DFT results

| formula | system | method | remark | result |
|---|---|---|---|---|
| Cl_O in a-InGaZnO$_4$ | O site coordinated by one Zn (1.97 Å), one Ga (2.01 Å) and two In (2.11, 2.54 Å) in the pristine host | HSE06 | a learned potential made the glass; not checked against measurements; one site in one model; includes a lasting rearrangement of the glass | charge-state transition level (-/+) under the CBM -0.81 eV |
| O vacancy occupied by two H in amorphous In-Zn oxide with In:Zn = 2:1 | site average | DD-PBE0 | a learned potential made the glass; not checked against measurements | charge-state transition level (0/2+) under the CBM -0.76 eV; energy separation E$_C$ − E$_T$ for the +2/0 transition, each charge state having made any downhill hop -0.70 eV |
| H_i defect in amorphous In-Ga oxide, cation ratio In:Ga = 1:5 | average over samples | DD-PBE0 | a learned potential made the glass; not checked against measurements | (+1/-1) transition level below the conduction band minimum (most stable site for each charge state, hydride only for charge -1) -0.03 eV; depth of the thermodynamic transition level ε(+1/-1) below the CBM, using the most stable site for each charge 0.13 eV |
| one Cl atom replacing one O atom in amorphous In-Zn oxide (In:Zn atomic ratio 1:2) | O site, original bond lengths Zn–O 2.02 Å, In–O 2.09 Å, In–O 2.13 Å, Zn–O 2.22 Å | HSE06 | a learned potential made the glass; not checked against measurements; one site in one model; may include the glass's own relaxation; the ion has left its site, so it's more like an interstitial near a neutral vacancy | charge-state transition level (-/+) under the CBM -0.20 eV |
| F on O's site in amorphous In-Zn oxide (In:Zn = 1:3) | at an O site originally bonded to Zn at 1.92 Å, Zn at 1.96 Å, Zn at 1.99 Å, Zn at 2.02 Å | r2SCAN | a learned potential made the glass; not checked against measurements; one site in one model; includes a lasting rearrangement of the glass; in a larger cell the conduction band may take its electrons | charge-state transition level (-/+) under the CBM -1.52 eV |
| one N atom replacing one O atom in amorphous Ga-Zn oxide (Ga:Zn atomic ratio 1:1) | oxygen site, original nearest neighbors: Ga 1.83 Å, Zn 1.97 Å, Zn 2.07 Å, Zn 2.31 Å | HSE06 | a learned potential made the glass; not checked against measurements, and a related check on crystals missed; a single hole may be bound too weakly; one site in one model | charge-state transition level (0/+) under the CBM 1.43 eV; charge-state transition level (-/0) under the CBM 1.18 eV; charge-state transition level (0/+) referenced to the VBM 1.42 eV; charge-state transition level (-/0) referenced to the VBM 1.67 eV |
| N on O's site in amorphous Ga-Zn oxide (Ga:Zn = 1:2) | at an O site originally bonded to Zn at 1.95 Å, Zn at 1.97 Å, Zn at 2.00 Å, Zn at 2.02 Å | DD-PBE0 | a learned potential made the glass; not checked against measurements, and a related check on crystals missed; one site in one model | charge-state transition level (-/+) under the CBM 1.50 eV; charge-state transition level (-/+) referenced to the VBM 2.47 eV |
| N on O's site in amorphous In-Ga oxide (In:Ga = 2:1) | at an O site originally bonded to Ga at 1.86 Å, Ga at 1.94 Å, In at 2.26 Å | r2SCAN | a learned potential made the glass; not checked against measurements, and a related check on crystals missed; the RPA puts such levels lower in energy; one site in one model | charge-state transition level (-/+) under the CBM 0.36 eV |
| oxygen vacancy in amorphous In–Ga–Zn–O (In:Ga:Zn = 3:1:2) | 168-atom model no. 2 | r2SCAN | a learned potential made the glass; not checked against measurements; the RPA puts such levels lower in energy | depth of the thermodynamic transition level ε(+2/0) below the CBM, using the most stable site for each charge -0.59 eV |
| O-vacancy defect in an a-Ga-Zn-O film composition of Ga:Zn = 5:1 (atomic) | 174-atom model no. 6 | DD-PBE0 | a learned potential made the glass; not checked against measurements | depth of the thermodynamic transition level ε(+2/0) below the CBM, using the most stable site for each charge 0.91 eV |
| amorphous In-Zn-O (In:Zn = 5:1) containing one interstitial O$_2$ molecule | site beside a cavity, triplet O$_2$ when q = 0, no metal–O bond at either end | DD-PBE0 | a learned potential made the glass; not checked against measurements, and a related check on crystals missed; one site in one model | charge-state transition level (2-/0) under the CBM 0.33 eV; charge-state transition level (-/0) under the CBM 0.39 eV; charge-state transition level (2-/-) under the CBM 0.28 eV |
| interstitial H in amorphous In2O3 | mean over samples | HISS | a learned potential made the glass; not checked against measurements | (+1/-1) transition level below the conduction band minimum (most stable site for each charge state, hydride only for charge -1) -1.00 eV |